amorphous multicomponent oxide with In, Ga and Zn cations in a mole ratio of 2:3:1, Ga atom (bonded to 5 O; 3.11 Å from the defect) at an O vacancy holding two H (charge 0; as two H on metals; the missing O was bonded to 1 In and 2 Ga; nearest metals Ga at 1.8 Å, In at 2.1 Å, Ga at 2.5 Å, Zn at 3.3 Å and Ga at 3.4 Å)
functional: HSE06 on r²SCAN geometries
remark: such values missed their lab check; a learned potential made the glass
⁷¹Ga NMR quadrupolar coupling parameter C_Q: -22.1 MHz

Si2N2O in Cmc2_1, No. 36, (V(O) + V(Si)) complex, charge -1, spin 1/2, about C1 symmetry, nucleus: N with 2 Si at 1.69 Å, with the most spin
functional: r²SCAN on HSE06 geometries
¹⁴N nuclear quadrupole coupling constant: 4.68 MHz
atomic spin population (Voronoi partitioning): 0.735 electrons

pristine Mo(110), O atom (bonded to C, and to 2 Mo of the surface) of intact adsorbed CO, surface coverage 0.89 nm⁻²
functional: PBEsol ΔSCF on r²SCAN+rVV10 geometries
remark: not checked against measurements
ΔBE(O 1s) vs. O bonded to C in CO(g) (adsorbate-free surface work function Φ added): -6.18 eV

the gas-phase dissociative electron attachment e⁻ + SiMe3(vinyl) → SiMe3⁻ + C2H3
functional: ωB97M-V//ωB97X-D3(BJ)
remark: not checked against measurements
thermodynamic threshold energy at 0 K: 3.44 eV

bromellite (BeO), C(Be), charge state +2
functional: DFT (PBEsol)
minimum principal value of the onsite force-constant tensor Φii of the carbon atom: 37.1 eV/Å²
C self-force constant in the principal direction of intermediate stiffness: 38.3 eV/Å²
on-site force constant of C along the stiffest direction: 38.3 eV/Å²

amorphous InGaZnO4 (cooled at 3 K/ps), 24 Ga atoms, defect-free, quenched sample 5
functional: DFT (r2SCAN)
remark: such values missed their lab check; a learned potential made the glass
⁷¹Ga C_Q magnitude averaged over all sites: 15.6 MHz
average absolute ⁷¹Ga NQCC (C_Q) across the 19 sites bonded to 4 O atoms: 16.3 MHz
average absolute ⁷¹Ga NQCC (C_Q) across the 4 sites bonded to 5 O atoms: 14.4 MHz

adsorbate-free Cu2O(111), ordered monolayer of the phosphonic acid C10H6F17O3P (R-PO(OH)2 → RPO3H* + H*, R = 1H,1H,2H,2H-perfluorodecyl, H* on a surface anion), packing density 1.61 molecules/nm², 1 per supercell
functional: rev-vdW-DF2
remark: this kind of calculation missed its lab check; a non-stoichiometric surface may be more stable; protons moved, so the layer isn't quite the equation's product; includes a rearrangement of the surface
monolayer thickness (top atom of the uncoated surface to top atom of the molecules, excluding H): 8.6 Å

Σ83 (119)[1-10] symmetric tilt grain boundary in diamond-cubic Si
functional: DFT (r2SCAN)
remark: a lower structure may exist; may depend on the cell's size
d_min(Si-Si): 2.28 Å